Computed values

| Compound | Symmetry | measured | Functional | Remark | Result |
|---|---|---|---|---|---|
| Ba$_2$CaAg$_2$CuF$_{14}$ | No. 15 | - | r²SCAN+U | - | energy above the convex hull 26 meV/atom; ρ$_{calc}$ 5.02 g/cm³ |
| MgMnP | No. 62 | - | r²SCAN | - | formation energy from the elements -0.58 eV per atom |
| Sr$_2$Ni$_5$Zn$_{12}$ | No. 166 | - | r²SCAN | - | plasma energy 3.70 eV; √⟨v_F²⟩ 4.28 ×10⁵ m/s; ρλ 16.2 ×10⁻¹⁶ Ω m²; lowest plasma frequency ω$_p$ 3.05 eV; max. plasma freq. 4.75 eV; resistivity–mean free path product along the best axis 10.5 ×10⁻¹⁶ Ω m² |
| Sr$_3$NiAg | No. 12 | - | r²SCAN | - | net magnetization 0.06 μB per atom |
| ordered Cs$_{0.5}$K$_{1.5}$NaAs | No. 156 | - | r²SCAN+rVV10 | - | formation energy from the elements -0.50 eV per atom |
| Na$_2$LaNpO$_6$ | No. 14 | - | r²SCAN | - | La quadrupolar coupling constant C$_Q$ (absolute value) 43.7 MHz; La NQR frequency ν$_{NQR}$ (highest line) 8.54 MHz; electric field gradient V$_{zz}$ at Np 10.9 ×10²¹ V/m²; (V$_{xx}$ − V$_{yy}$)/V$_{zz}$ at the Np site 0.36 |
| NaReO$_2$F$_2$ | No. 63 | - | r²SCAN | - | cell volume per atom 13.3 A^3/atom |
| Sc$_4$CuC$_2$S | No. 187 | - | r²SCAN | metallic, and in good metals electrons carry most of the heat | ratio of bulk to shear moduli (K/G) 2.08; longitudinal speed of sound 6.83 km/s; transverse wave speed c$_T$ 3.70 km/s; mean sound velocity v$_m$ 4.13 km/s; θ$_{Debye}$ 492 K; amorphous limit of the lattice thermal conductivity 1.3 W/m-K |
| NaTiP2O7 | P21/c | - | r²SCAN+U | - | NN P–O separation 1.50 angstrom; NN Ti–O separation 2.00 angstrom; NN Na–O separation 2.42 angstrom |
| Ba4Mg3Zn | P4/mmm | - | r²SCAN | - | partial DOS of Ba 5d states at E$_F$ per eV and Ba atom 1.01; partial DOS of Zn 3d states at E$_F$ per eV and Zn atom 0.005 |
| PbY$_2$CdO$_6$ | No. 146 | - | r²SCAN | - | energy spacing of the two uppermost valence bands 0.00 eV |
| Li$_2$ZrAs$_2$ | No. 164 | - | r²SCAN | - | onset of interband transitions 0.61 eV; solar absorptance α$_s$ (opaque) 58 %; VLT (10 nm film) 42 %; hyperbolic spectral bandwidth Δ(ħω) 0.00 eV; mean imaginary part of the interband dielectric function from 800 to 2500 nm 10 |
| MgCrP$_2$O$_7$ | No. 2 | - | r²SCAN+U | - | magnetic ordering temperature in the mean-field approximation 19 K; Curie-Weiss temperature θ$_{CW}$ -7.6 K |
| BaLaAuS$_3$ | No. 63 | - | r²SCAN+rVV10 | - | B$_0$ 55 GPa |
| CaLaInSn | Pmmm | - | r²SCAN | - | formation energy from the elements -0.70 eV per atom |
| Zr$_2$Pd$_3$Au$_2$ | No. 12 | - | r²SCAN | - | elastic modulus c$_{44}$ 84.2 GPa; elastic modulus c$_{55}$ 63.8 GPa; elastic modulus c$_{66}$ 86.6 GPa; elastic modulus c$_{15}$ -13.0 GPa; elastic modulus c$_{25}$ 5.2 GPa; elastic modulus c$_{35}$ -3.8 GPa |
| Ba$_4$ONF$_2$ | No. 10 | - | r²SCAN | - | ε$_2$^inter(0.5 eV) 0.63; ε$_2$^inter(0.75 eV) 0.22; ε$_2$^inter(1 eV) 0.28; ε$_2$^inter(1.25 eV) 0.46; ε$_2$^inter(1.5 eV) 0.73; ε$_2$^inter(2 eV) 0.49 |
| CsTlCdCl$_6$ | No. 149 | - | r²SCAN+rVV10 | - | electron band mass 1.50 m_e |
| NbVMoRu | No. 216 | - | r²SCAN | - | ε$_2$^inter(3 eV) 26; ε$_2$^inter(5 eV) 15 |
| TaBe$_{12}$ | No. 139 | - | r²SCAN | - | elastic modulus c$_{11}$ 395 GPa; elastic modulus c$_{12}$ -13.4 GPa; elastic modulus c$_{13}$ 60.4 GPa; elastic modulus c$_{33}$ 264 GPa; elastic modulus c$_{44}$ 162 GPa; elastic modulus c$_{66}$ 136 GPa |
| Sr2ScTeO6 | R-3 | - | r²SCAN | - | plasma energy 2.35 eV; √⟨v_F²⟩ 3.07 ×10⁵ m/s; ρλ 27.8 ×10⁻¹⁶ Ω m²; lowest plasma frequency ω$_p$ 2.31 eV; max. plasma freq. 2.37 eV; resistivity–mean free path product along the best axis 27.7 ×10⁻¹⁶ Ω m² |
| YZrRu6B4 | Pmmm | - | r²SCAN | - | bulk modulus B 250 GPa |
| ordered Ba$_3$AsI$_{0.5}$Br$_{1.5}$ | No. 12 | - | r²SCAN+rVV10 | - | occupation n_5p per I atom 5.7; occupied I 5p band center relative to the Fermi level -5.76 eV; occupation n_4p per Br atom 5.8; occupied Br 4p band center relative to the Fermi level -6.11 eV |
| C10H20CuN2O6 | P21/c | - | r²SCAN+rVV10 | - | electron band mass 47.00 m_e |
| TaCoGe | No. 216 | - | r²SCAN | - | NN Co–Ge separation 2.45 angstrom; NN Ta–Co separation 2.45 angstrom |
| Ti$_2$Ru | No. 63 | - | r²SCAN | - | CIELAB lightness 80; CIELAB a* (+ red, − green) -1; CIELAB yellow-blue coordinate b* -1; metric chroma C*$_{ab}$ 1 |
| MgPd$_2$Au | No. 225 | - | r²SCAN | - | average QTAIM atomic volume of Mg 5.6 Å³; average QTAIM atomic volume of Pd 19.3 Å³; average QTAIM atomic volume of Au 19.7 Å³ |
| dichromium nitride (Cr$_2$N) | No. 14 | - | r²SCAN | - | electric field gradient V$_{zz}$ at Cr 3.37 ×10²¹ V/m²; (V$_{xx}$ − V$_{yy}$)/V$_{zz}$ at the Cr site 0.54; Cr quadrupolar coupling constant C$_Q$ (absolute value) 12.2 MHz; Cr NQR frequency ν$_{NQR}$ (highest line) 6.41 MHz; electric field gradient V$_{zz}$ at N 0.92 ×10²¹ V/m²; (V$_{xx}$ − V$_{yy}$)/V$_{zz}$ at the N site 0.74 |
| beta-lithium gallate | - | transverse speed of sound = 3500 m/s, or 3.5 km/s (orthorhombic, class 2mm, piezoelectrically stiffened shear mode v4D) | r²SCAN | - | ratio of bulk to shear moduli (K/G) 1.88; longitudinal speed of sound 6.22 km/s; transverse wave speed c$_T$ 3.46 km/s; mean sound velocity v$_m$ 3.86 km/s; θ$_{Debye}$ 521 K; amorphous limit of the lattice thermal conductivity 1.5 W/m-K |
| PbCo$_2$(AsO$_4$)$_2$ | No. 148 | - | r²SCAN+U | - | electron effective mass m$_n$* (density of states) 0.65 m_e; N$_c$ at 300 K 1.3e+19 per cm³; E(next same-spin CB) − E(lowest CB) 0.15 eV; hole effective mass m$_p$* 13 m_e; effective hole mass for density of states calculations 14 m_e; effective density of states in the valence band at 300 K 1.3e+21 per cm³ |
| Mn$_3$Co$_{20}$B$_6$ | No. 225 | - | r²SCAN | - | electric field gradient V$_{zz}$ at B 0.29 ×10²¹ V/m²; (V$_{xx}$ − V$_{yy}$)/V$_{zz}$ at the B site 0.00; B quadrupolar coupling constant C$_Q$ (absolute value) 0.281 MHz; B NQR frequency ν$_{NQR}$ (highest line) 0.140 MHz |
| ordered BaTe$_{0.25}$S$_{0.75}$ | No. 65 | - | r²SCAN+rVV10 | - | elastic modulus c$_{44}$ 16.3 GPa; elastic modulus c$_{55}$ 41.1 GPa; elastic modulus c$_{66}$ 16.3 GPa |